At the transition-state theory with Eckart tunneling on r²SCAN-D4//ωB97X-D3(BJ) level, the protonolysis reaction InCl3 + CH3C(O)OH → In(CH3C(O)O)Cl2 + HCl in the gas phase (remark: the same calculation in ωB97M-V missed its lab check on rates; overstated, as the saddle lies below the reactants) shows a log10 of the rate constant in cm³ molecule⁻¹ s⁻¹ (100 °C, high-pressure limit) of -12.1, a log10 of the rate constant in cm³ molecule⁻¹ s⁻¹ (200 °C, high-pressure limit) of -12.6, a log10 of the rate constant in cm³ molecule⁻¹ s⁻¹ (300 °C, high-pressure limit) of -12.8 and a log10 of the rate constant in cm³ molecule⁻¹ s⁻¹ (400 °C, high-pressure limit) of -13.0. According to r²SCAN ΔSCF on r²SCAN+rVV10 geometries, a surface Ga atom (bonded to 4 O; 4.7 Å below the adsorbate-free surface's top heavy atom) beside the adsorbed product of the step O-H* + O-AlCl2* → (O)2AlCl* + HCl (earlier: AlCl3 monomer binds at O-H and loses Cl as HCl) on amorphous InGaZnO4 surface at a coverage of 6.9 OH per nm² (adsorbed at an areal density of 0.86/nm²) (remark: its lab check passed, but had no case like this; one small patch, and a learned potential made the glass; the surface is metastable, as it has a lower form; the product may have lower forms) has a core-level Ga 2p3/2 binding-energy shift (relative to the substrate's own line) of -0.21 eV, an initial-state part of the Ga 2p3/2 shift (relative to the substrate's own line) of -0.31 eV and a final-state (screening) part of the Ga 2p3/2 shift (relative to the substrate's own line) of 0.10 eV.